We ran PBEsol ΔSCF on HSE06 geometries on a Si atom (bonded to 3 O at 1.65 to 1.68 Å and 1 Si at 2.38 Å; 1.3 Å from the defect's centre; 1.5 Å into the amorphous SiO2 from the interface) at an O vacancy (charge -1; spin moment 1 μB; 0.4 Å into the amorphous SiO2 from the interface) in a stack of SiO<sub>2</sub>/Si<sub>3</sub>N<sub>4</sub> stack (remark: atoms' shifts narrowly missed their lab check; one small model of the interface; the carrier is trapped on other atoms nearby; the frozen core made Si's shifts 12% too large in test molecules) and found that its Si 2p chemical shift due to initial-state effects, relative to the same atom in the defect-free system is -0.84 eV and its core-hole screening contribution to the Si 2p shift with respect to the same atom in the absence of the defect is -0.62 eV.